| compound | space group | functional | unscreened Drude ħω_p [eV] | unscreened plasma energy (minimum over polarisation directions) [eV] | first (lowest) plasmon energy [eV] | plasmonic quality factor −ε1/ε2 at 633 nm | solar absorptance of an opaque sample [%] | daylight transmission at 10 nm thickness [%] |
|---|---|---|---|---|---|---|---|---|
| RhPt2B | Cm | r2SCAN | 5.37 | 4.33 | 22.69 | 0.49 | 32 | 24 |